## In5AlSb6 (space group Pm)
PET-MAD-S 1.6 (machine-learned potential) results
lowest optical phonon at the zone centre (negative if imaginary): 33.10 cm⁻¹

## Cd4S3Te (space group Pm)
DFT (r2SCAN) results
lowest optical phonon at the zone centre (negative if imaginary): 30.69 cm⁻¹

## Cd2GeO4 (space group Pbam)
DFT (PBEsol) results
lowest optical phonon at the zone centre (negative if imaginary): 78.78 cm⁻¹

## Sc8AsP5Te2 (space group Immm)
SevenNet-l3i5 (machine-learned potential) results
lowest optical phonon at the zone centre (negative if imaginary): 76.50 cm⁻¹

## MgAuSb (space group P63mc)
DFT (PBEsol) results
lowest optical phonon at the zone centre (negative if imaginary): 31.46 cm⁻¹

## ZnLi7 (space group Fm-3m)
AM05 results
lowest optical phonon at the zone centre (negative if imaginary): 95.65 cm⁻¹

## Ta4VB6 (space group Cmmm)
PET-MAD-S 1.6 (machine-learned potential) results
lowest optical phonon at the zone centre (negative if imaginary): 103.6 cm⁻¹

## SrGaSiH (space group P3m1), -1.2% isotropic strain within the (10-10) plane
DFT (PBEsol) results
lowest optical phonon at the zone centre (negative if imaginary): 134.2 cm⁻¹

## La2In2SeS5 (space group Cm)
PET-OMat-S+D3(BJ) (machine-learned potential) results
lowest optical phonon at the zone centre (negative if imaginary): 39.20 cm⁻¹

## IrPd (space group I41/amd)
SevenNet-0 (machine-learned potential) results
lowest optical phonon at the zone centre (negative if imaginary): 82.85 cm⁻¹

## Co3Pd8 (space group C2/m)
EAM (force field) results
lowest optical phonon at the zone centre (negative if imaginary): 71.03 cm⁻¹

## MgZnIn2 (space group R-3m)
PET-MAD-S 1.6 (machine-learned potential) results
lowest optical phonon at the zone centre (negative if imaginary): 47.49 cm⁻¹